Q: What does DFT (PBEsol) give for CuPt-ordered In₂PAs (-2% equibiaxial strain in (0001)) (remark: doubtful: the gap is so narrow that the bands may be crossed or inverted)?
A: The calculated band gap is 0.07 eV.